Task: estimate the DFT (PBEsol) result for the (010) Mg$_4$La$_2$IrRh surface (space group Amm2, no. 38) (film 4.1 angstroms in thickness).
Answer: surface energy γ 0.83 J/m2

Q: What does WC give for Ni$_7$Al$_3$ (space group C2/m, no. 12)?
A: The density of states within about 0.2 eV of the Fermi energy is 0.711 states/eV per atom.

Task: estimate the r2SCAN meta-GGA result for Ag3Au5Sn (space group Imm2).
Answer: D$_{calc}$ 14.57 g/cm3, ⟨d$_{NN}$⟩ 2.886 angstrom, mean separation ⟨d⟩ between silver and its 12 closest neighbors 2.932 angstrom and mean separation ⟨d⟩ between gold and its 12 closest neighbors 2.951 angstrom

Q: What does SG4 give for the (010) Cs$_2$Tl$_3$Cl$_5$ surface (space group C2/m, no. 12) (film 9.1 angstroms in thickness)?
A: The IP is 4.95 eV.